Computed values

[r²SCAN+rVV10] GaF3 (amorphous), ligand transfer F* + SiCl2(CH3)2 → Cl* + SiFCl(CH3)2, which hands Cl to a top Ga atom (originally bonded to 5 F), cell area 1.39 nm² (remark: one site of one small amorphous model): qTS(F) of the reacting atom (Bader) = -0.83 e, qTS(Ga) of the reacting atom (Bader) = 2.11 e, qTS(Si) of the reacting atom (Bader) = 2.94 e, qTS(Cl) of the reacting atom (Bader) = -0.57 e